{"compound": "magnesium iron oxide MgFe2O3", "space_group": "Immm, orthorhombic", "method": "DFT-PBEsol", "N(E) within ~0.4 eV of EF [states/eV per atom]": 0.441, "spin polarisation near the Fermi level [%]": -78.24, "largest local magnetic moment (spin contribution) [μ_B]": 3.493}
{"compound": "NbN", "space_group": "Fm-3m", "method": "DFT-PBEsol", "N(E) within ~0.4 eV of EF [states/eV per atom]": 0.444, "highest Gamma-point phonon wavenumber of the calculated cell [cm-1]": 468.3}
{"compound": "SbTe5", "space_group": "P2/m, monoclinic", "method": "DFT (r2SCAN)", "N(E) within ~0.4 eV of EF [states/eV per atom]": 0.413}
{"compound": "In5GaAs2Bi4", "space_group": "C2", "system": "on the lattice of In5GaAs2Sb4", "method": "DFT (LDA)", "N(E) within ~0.4 eV of EF [states/eV per atom]": 0.077}
{"compound": "niobium silicide Nb3Si2", "space_group": "P4/mbm, tetragonal", "method": "DFT-PBEsol", "N(E) within ~0.4 eV of EF [states/eV per atom]": 0.591}
{"compound": "ScTi2Co3 intermetallic", "space_group": "P4/mmm, tetragonal", "method": "DFT (LDA)", "N(E) within ~0.4 eV of EF [states/eV per atom]": 0.971}
{"compound": "barium indium oxide Ba3InO5", "space_group": "I4/mcm, tetragonal", "method": "WC", "N(E) within ~0.4 eV of EF [states/eV per atom]": 1.028}
{"compound": "MgZnHf4In6", "space_group": "C2/m", "method": "DFT-PBEsol", "N(E) within ~0.4 eV of EF [states/eV per atom]": 0.391, "modulus of rigidity (Hill average) [GPa]": 53.77, "polycrystalline Young's modulus (Hill) [GPa]": 136.0, "highest Gamma-point phonon wavenumber of the calculated cell [cm-1]": 261.2, "mixing energy relative to MgHf2In3 and ZnHf2In3 in the Cmmm structure [meV per atom]": 4.631, "Poisson's ratio (Hill)": 0.264}
{"compound": "L10 ZnPt", "method": "DFT-PBEsol", "N(E) within ~0.4 eV of EF [states/eV per atom]": 0.215, "highest Gamma-point phonon wavenumber of the calculated cell [cm-1]": 223.3}
{"compound": "Pt4Al3GaGe4", "space_group": "P-43m", "method": "AM05", "remark": "doubtful", "N(E) within ~0.4 eV of EF [states/eV per atom]": 0.357}
{"compound": "ZrPd4Pt4 intermetallic", "space_group": "Cm, monoclinic", "method": "AM05", "N(E) within ~0.4 eV of EF [states/eV per atom]": 0.901}
{"compound": "IrCoCuAl3 intermetallic", "space_group": "P4mm, tetragonal", "method": "AM05", "N(E) within ~0.4 eV of EF [states/eV per atom]": 0.302, "spin polarisation near the Fermi level [%]": -0.44, "largest local magnetic moment (spin contribution) [μ_B]": 0.288}
{"compound": "MoIrPt8 intermetallic", "space_group": "P4/m, tetragonal", "method": "DFT (LDA)", "N(E) within ~0.4 eV of EF [states/eV per atom]": 0.992}
{"compound": "Pt3RhCu2Al6 intermetallic", "space_group": "I4mm, tetragonal", "method": "r²SCAN+D3(BJ)", "N(E) within ~0.4 eV of EF [states/eV per atom]": 0.324}
{"compound": "YMnFeAl2C", "space_group": "Pmmm, orthorhombic", "method": "AM05", "N(E) within ~0.4 eV of EF [states/eV per atom]": 0.677, "spin polarisation near the Fermi level [%]": -18.05, "largest local magnetic moment (spin contribution) [μ_B]": 0.362}
{"compound": "cobalt aluminum tin silicide Co2Al2SnSi", "space_group": "Imma, orthorhombic", "method": "hybrid DFT (HSE06)", "N(E) within ~0.4 eV of EF [states/eV per atom]": 0.231, "spin polarisation near the Fermi level [%]": 10.31, "largest local magnetic moment (spin contribution) [μ_B]": 0.860}
{"compound": "Mg4SrEr intermetallic", "space_group": "I-4m2, tetragonal", "method": "DFT (r2SCAN)", "N(E) within ~0.4 eV of EF [states/eV per atom]": 0.987, "spin polarisation near the Fermi level [%]": -29.50, "largest local magnetic moment (spin contribution) [μ_B]": 2.647, "mixing energy relative to Mg2Sr and Mg2Er in the Fd-3m structure [meV per atom]": 25.34}
{"compound": "WTi3SSe7", "space_group": "P3m1, trigonal", "system": "at the lattice parameters of WMo3SSe7", "method": "r²SCAN+D3(BJ)", "N(E) within ~0.4 eV of EF [states/eV per atom]": 0.273}
{"compound": "BaSrLa2Pt8 intermetallic", "space_group": "Immm, orthorhombic", "system": "at the lattice parameters of BaSrLa2Au8", "method": "WC", "N(E) within ~0.4 eV of EF [states/eV per atom]": 0.587}
{"compound": "ZrTi5Sn2", "space_group": "I4/mmm", "method": "hybrid DFT (HSE06)", "N(E) within ~0.4 eV of EF [states/eV per atom]": 0.905, "modulus of rigidity (Hill average) [GPa]": 57.10, "polycrystalline Young's modulus (Hill) [GPa]": 147.8, "highest Gamma-point phonon wavenumber of the calculated cell [cm-1]": 259.9, "Poisson's ratio (Hill)": 0.294, "vL (polycrystal) [km/s]": 5.556}
{"compound": "VCu3 intermetallic", "space_group": "P4/mmm, tetragonal", "method": "LDA (VWN)", "N(E) within ~0.4 eV of EF [states/eV per atom]": 0.696}
{"compound": "Ti2VC2Si", "space_group": "P6_3mc, hexagonal", "method": "DFT-PBEsol", "N(E) within ~0.4 eV of EF [states/eV per atom]": 0.395, "modulus of rigidity (Hill average) [GPa]": 137.3, "polycrystalline Young's modulus (Hill) [GPa]": 338.9, "single-crystal elastic constant C11 [GPa]": 357.5, "single-crystal elastic constant C12 [GPa]": 118.6, "single-crystal elastic constant C13 [GPa]": 146.2}
{"compound": "strontium copper oxide SrCu2O3", "space_group": "Cmmm, orthorhombic", "method": "MN12-L", "N(E) within ~0.4 eV of EF [states/eV per atom]": 0.295}
{"compound": "cobalt nickel gallium germanide CoNi3Ga4Ge4", "space_group": "I-42m, tetragonal", "system": "[110] axis strained uniaxially by -3.6%", "method": "TASK", "N(E) within ~0.4 eV of EF [states/eV per atom]": 0.424}